DFT results

CH adsorbed on the Ru(10-15) surface by RPBE//rev-vdW-DF2 (remark: the same calculation in rev-vdW-DF2 missed its lab check) → formation energy (against CH4(g) and H2(g)) 0.87 eV